Computed values

Ca3LaY2Se2S3I2 [R3m] by r2SCAN+rVV10 => smallest principal plasma frequency ħω_p 0.08 eV, plasma frequency anisotropy ωp,mid/ωp,max along the principal axes 1, solar absorptivity of a planar surface 56 %, light transmittance τv of a layer of thickness 200 nm under daylight illumination 13 %, plasmonic quality factor −ε1/ε2 at 555 nm 0.00, 555 nm reflectivity 6 %
Tl3InSb2Te2Se4 [P-3m1] by DFT-r2SCAN => bulk elastic modulus 39 GPa
Ge2As2Te5 [Cm] by r2SCAN+rVV10 => average volume per atom 27.6 Å³/atom
CuAlGe2As4 [I-4] by r2SCAN with the gap of HSE06, with independent particles => film extinction coefficient at 365 nm 1.73, film refractive index at 365 nm 3.51